Simulation summary

| crystal | space group | system | theory | remark | ionization energy [eV] |
|---|---|---|---|---|---|
| TlPbBr3 | Cmcm | (100) surface, 8.7 Å film | r2SCAN+rVV10 | - | 6.27 |
| (100) AcZnPO surface | P4/nmm, no. 129 | 18.3-Å-thick slab | r2SCAN+D3(BJ) | - | 3.81 |
| (110) beta-BaZrF$_{6}$ surface | - | 15.8-Å-thick slab | HSE03 | - | 9.69 |
| Pb6Se5Te | P-3m1 | (10-10) surface, 3.8 Å film | r²SCAN | - | 4.60 |
| (110) Ga$_{2}$SiS surface | I$\bar{4}$2d, no. 122 | 9.8-Å-thick slab | PBEsol | - | 5.14 |
| (001) KAs surface | P2$_{1}$2$_{1}$2$_{1}$, no. 19 | 5.8-Å-thick slab | HSE06 | - | 2.28 |
| (100) RbCuO$_{2}$ surface | Cmcm, no. 63 | 9.7-Å-thick slab | PBEsol | - | 3.46 |
| (010) Mg$_{3}$S$_{2}$Se surface | Cc, no. 9 | 12.2-Å-thick slab | LDA | - | 6.48 |
| (100) CdZn$_{4}$S$_{3}$Se$_{2}$ surface | I$\bar{4}$m2, no. 119 | 7.8-Å-thick slab | HSE06 | - | 6.12 |
| (010) Ca$_{5}$ZnO$_{6}$ surface | C2/m, no. 12 | 10.0-Å-thick slab | HSE06 | - | 4.25 |
| TlInF3 | C2/m | (010) surface, 8.7 Å film | HISS | - | 6.33 |
| (100) RaPo$_{3}$ surface | P4/mbm, no. 127 | 16.5-Å-thick slab | PBEsol | - | 4.67 |
| (010) KLiO surface | Cmce, no. 64 | 9.5-Å-thick slab | r2SCAN+D4 | - | 4.03 |
| YInSe2 | R3m | (11-20) surface, 8.1 Å film | HISS | - | 5.02 |
| Sb2S3 | P-1 | sheet, 1 layer | rVV10 | - | 5.54 |
| KAuCl2 | C2/m | (100) surface, 8.1 Å film | LDA | - | 6.68 |
| PtS$_{2}$ | - | 2D form | PBEsol+U | - | 6.35 |
| (010) NbVO$_{5}$ surface | P2$_{1}$/m, no. 11 | 3.7-Å-thick slab | r2SCAN+D3(BJ) | - | 7.32 |
| (010) ZrO$_{2}$ surface | C2/m, no. 12 | 10.4-Å-thick slab | TASK | - | 5.70 |
| Sn$_{2}$PtS$_{6}$ | - | Sn$_{\mathrm{S}}^{×}$ (next to 3 Sn) in a sheet, 27-atom host supercell | PBEsol | doubtful | 5.76 |
| (11$\bar{2}$0) GaAl$_{3}$N$_{3}$As surface | P3m1, no. 156 | 8.2-Å-thick slab | v2-sregTM | - | 4.32 |
| Hf3PtS8 | P2/m | sheet, 1 layer | r2SCAN+D3(BJ) | - | 6.52 |
| (110) Ba$_{2}$MgSeO$_{6}$ surface | Fm$\bar{3}$m, no. 225 | 11.2-Å-thick slab | r²SCAN | - | 5.65 |
| Mo$_{2}$STe$_{3}$ | - | Se$_{\mathrm{Te}}$ (site 2 of 3) in a sheet, site fraction 1/18 | SOGGA | doubtful | 5.20 |
| (100) Ag$_{2}$CdGeS$_{4}$ surface | I$\bar{4}$2m, no. 121 | 5.6-Å-thick slab | HSE12 | - | 6.75 |
| (010) Mg$_{2}$Cd$_{3}$STe$_{4}$ surface | Cm, no. 8 | 4.5-Å-thick slab | HSE06 | - | 6.24 |
| (10$\bar{1}$0) CaAuSb surface | P6$_{3}$mc, no. 186 | 12.1-Å-thick slab | PBEsol | - | 3.99 |
| CaWF6 | Fm-3m | (110) surface, 8.9 Å film | r²SCAN | - | 3.24 |
| InSeO3F | P21/m | (100) surface, 8.4 Å film | LDA | - | 7.96 |
| KAgSe | P4/nmm | (100) surface, 4.4 Å film | HSE06 | - | 3.01 |
| (100) Ag$_{2}$TeS surface | Cmc2$_{1}$, no. 36 | 8.9-Å-thick slab | HSE12s | doubtful: this k-mesh is coarse for a metal | 5.45 |
| (010) MgZnS$_{2}$ surface | Pnma, no. 62 | 9.1-Å-thick slab | r²SCAN | - | 6.08 |